DFT results

a-In–Ga–Zn–O with cation ratio In:Ga:Zn = 2:1:2, O atom (neighbours Zn at 1.99 Å (which has 4 O), In at 2.18 Å (4 O), In at 2.24 Å (5 O), In at 2.31 Å (6 O)), no defects, quench #6, broadening = 1 eV, energy calibrated to expt. ZnO peak | r2SCAN with a full core hole (remark: not checked against measurements; a learned potential made the glass) | maximum cross-section σ$_{max}$ of the 1st of 2 O K-edge absorption peaks 1.02 Mb | O K-edge XANES peak height (absolute cross section, 2nd of 2 peaks) 0.93 Mb